SevenNet-0 (machine-learned potential) predicts that AlGeO8SiTa in I-4m2, #119 has a volume of 10.3 Å³/atom. MACE-MPA-0 (machine-learned potential) predicts that GeSn2Zr3 in Cm, #8 has a volume of 21.9 Å³/atom. LDA gives Co2NiGe6 in P-3m1 a volume of 14.3 Å³/atom. MACE-MPA-0 (machine-learned potential) gives ordered In0.4Ga0.4Al0.2As in Cm, #8 a volume of 25.9 Å³/atom.